* an isolated pair of neutral Ge and Nb atoms, lowest electronic state found, relative to the separate atoms: scalar-relativistic ωB97M-V (remark: not checked against measurements) E_int at R = 0.3 Å 8339.1 eV, E_int at R = 0.35 Å 5623.7 eV, E_int at R = 0.4 Å 3888.6 eV, E_int at R = 0.45 Å 2786.6 eV, E_int at R = 0.5 Å 2062.6 eV, E_int at R = 0.6 Å 1098.6 eV
* unsupported (010) nanosheet comprising 4 cationic layers of orthorhombic Pca21-HfO2, polar axis along c, 2 H2O adsorbed on each surface per 26 Å² cell: LDA on r²SCAN+rVV10 geometries (remark: not checked against measurements) E − E_ref (ref.: bulk monoclinic P21/c with isolated H2O at 0 K) -156.0 meV per cation, parent-crystal ΔE vs. bulk monoclinic (P21/c) 48.6 meV per cation